Computed values

1. Ba2SrSnO (space group P4/mmm): SevenNet-0 (machine-learned potential) incompressibility 41 GPa